formula & case & theory & remark & result \\
\hline
amorphous mixed oxide of indium, gallium and zinc in the atomic proportions 2:3:1 & In atom (bonded to 5 O at 2.05 to 2.24 Å), defect-free, quenched sample 4 & HSE06 on r2SCAN geometries & such values missed their lab check, which had only other elements; a learned potential made the glass & QCC C_Q for In-115 141 MHz \\
OH-covered (0001) face of α-Al$_{2}$O$_{3}$ bearing 15.3 bridging OH groups per square nanometre & ordered monolayer of the silanetriol C11H27NO3Si (O-H* + R-Si(OH)3 → O-Si(OH)2R* + H2O, R = 11-aminoundecyl) & BEEF-vdW on rev-vdW-DF2 geometries & this kind of calculation missed its lab check; the silanes aren't cross-linked & surface density that minimises the energy per molecule, of the two values 3.41 and 5.11 3.41 molecules/nm² \\
AlN(0001) with three F for every four top Al atoms & ligand transfer F* + BCl3 → Cl* + BFCl2, which hands Cl to a top Al atom (originally bonded to 3 N and 3 F), 1.33 nm² cell & r2SCAN+rVV10 & this method missed its lab check on barriers; a higher saddle may lie on the way; a more strongly bound state lies off this path; the polar slab has an unscreened field & overall barrier including desorption (largest rise from any state to a later one) 1.83 eV \\
Mo substituting for Si at the coincidence interface of Si-terminated CoSi2(111) with two sheets of graphene & one solute atom per 1.10 nm², matched at 3:7 surface cells, rotated by 10.9°, graphene strained by 0.1% and 0.1% & RPBE+D4 & not checked against measurements; an idealized interface, with no sites tried inside the graphene & solute segregation energy to the energetically preferred site from a substitutional site in bulk CoSi$_{2}$ (negative if bound) -0.29 eV \\